{"formula": "manganosite (MnO)", "case": "start: HSE06", "xc": "spin-polarised G0W0@HSE06", "margin from the conduction edge up to the lowest empty d level by G0W0 from HSE06 [eV]": 1.94}